DFT results

When TlUF6 in R-3 is calculated with PBEsol+SOC, the maximum spin magnetic moment on a single atom is 0.835 Bohr magnetons and the largest orbital moment magnitude on any atom is 0.949 Bohr magnetons.